DFT results

compound, symmetry, functional, mixing energy relative to NaBr and KBr in the Fm-3m structure [meV per atom]
ordered K0.5Na0.5Br, P4/mmm, PET-OMAD-S (machine-learned potential), 34.80